{"formula": "α-cristobalite SiO2(101) surface with 4.9 single silanol groups per nm²", "case": "band of the Si-O stretch of O bonded to Hf and Si (mixed with the Hf-O stretch of O bonded to Hf and Si; motion of the slab's own bonds; one mode per cell) at the reacting site after the step O-Hf(C5H5)(OH)2* + H2O → O-Hf(OH)3* + CpH (earlier: HfCp(NMe2)3 binds at O-H and loses NMe2 as HNMe2, then H2O replaces the grafted group's NMe2 with OH, releasing HNMe2 (twice)), slab model with a cell area of 1.6 nm²", "xc": "rev-vdW-DF2", "remark": "not checked against measurements; the product may have lower forms", "IR intensity per cell from the dynamic dipole normal to the surface [km/mol]": 200}